When Au2RbAs in Cmcm is calculated with r²SCAN+rVV10 (remark: has imaginary modes; without LO-TO splitting), the ω_max(Γ) is 272 1/cm.